{"formula": "solid In(CH2tBu)2(acac) (CH2tBu has SMILES CC(C)(C)[CH2-])", "case": "molecular crystal, space group P-1, 2 formula units per primitive cell", "xc": "rev-vdW-DF2", "remark": "this method missed its lab check on differences between like compounds; probably too high, as the crystal has no thermal expansion or disorder", "ΔS_sub(298 K, 1 bar) [J/(mol K)]": 256}
{"formula": "solid Al2(tmeda)(Me)6", "case": "P21/c phase, molecular solid, 2 formula units in each primitive cell", "xc": "rev-vdW-DF2", "remark": "this method missed its lab check on differences between like compounds; probably too high, as the crystal has no thermal expansion or disorder; a very soft mode may overstate the entropy and pressure", "ΔS_sub(298 K, 1 bar) [J/(mol K)]": 260}
{"formula": "solid Ga(C2H7N)H3 (C2H7N has SMILES CNC)", "case": "molecular crystal, space group C2/c, 4 formula units per primitive cell", "xc": "rev-vdW-DF2", "remark": "this method missed its lab check on differences between like compounds; probably too high, as the crystal has no thermal expansion or disorder", "ΔS_sub(298 K, 1 bar) [J/(mol K)]": 179}
{"formula": "solid C6H20N4Si (SMILES CN(C)N[Si](C)(C)NN(C)C)", "case": "molecular crystal, space group P-1, 2 formula units per primitive cell", "xc": "rev-vdW-DF2", "remark": "this method missed its lab check on differences between like compounds; probably too high, as the crystal has no thermal expansion or disorder; a very soft mode may overstate the entropy and pressure", "ΔS_sub(298 K, 1 bar) [J/(mol K)]": 247}